DFT results

Crystal	Symmetry	Functional	Remark	Mixing energy relative to AlN and InN in the F-43m structure [meV atom⁻¹]
cubic ordered Al0.25In0.75N	P-43m	hybrid DFT (HSE06)	doubtful: it includes the strain energy of another functional's geometry	39.65